Calculated properties

According to PET-MAD-S 1.6 (machine-learned potential), Nb₂MoTaTi₂C₆ (#5) (-1.5% equibiaxial strain in (001), other strain components zero) has an energy relative to the unstrained cell of 9.065 meV/atom and a mean in-plane stress, positive in tension of -9.417 GPa.